Calculated properties

1. monoclinic Al₂GaGdO₆ (Cm, No. 8): DFT (PBEsol) density 5.403 g/cm³, mean distance to the nearest neighbour 1.843 Å, lattice constant a 12.53 Å, lattice constant b 3.175 Å, lattice constant c 5.923 Å, β of the conventional cell 100.4 °
2. rhombohedral FeRuSe₂Zr₂ (R3m, No. 160): DFT (PBE) bulk modulus 142 GPa
3. TiWSi4 (F222), (110) surface, 4.1 Å film: DFT (PBE) work function 4.21 eV
4. Bi₅SbSeTe₈, neutral Se-on-Te antisite (site 2 of 8) in a sheet, 30-atom cell: HSEsol computed widest gap near the Fermi level 1.149 eV, computed gap between filled and empty levels 1.149 eV